Calculated properties

When a Ga atom (bonded to 4 O; 3.13 Å from the defect) at interstitial H (charge -1; as H on metal; nearest metals Ga at 1.6 Å, Ga at 2.6 Å, In at 2.7 Å, Zn at 2.9 Å and Ga at 3.0 Å) in amorphous InGaZnO4 is calculated with LAK on r2SCAN geometries (remark: such values missed their lab check; a learned potential made the glass; usually not the lowest form at this charge), the gallium-71 quadrupolar coupling C_Q is 20.5 MHz.
We ran r2SCAN on a Ga atom (bonded to 5 O; 3.20 Å from the defect) at interstitial H (charge -1; as H on metal; nearest metals Ga at 1.5 Å, Ga at 1.8 Å, Ga at 3.0 Å, Ga at 3.1 Å and Ga at 3.2 Å) in non-crystalline Ga-Zn oxide of metal composition Ga:Zn = 5:1 (remark: such values missed their lab check; a learned potential made the glass; usually not the lowest form at this charge) and found that its gallium-71 quadrupolar coupling C_Q is 16.4 MHz and its EFG asymmetry parameter η is 0.40.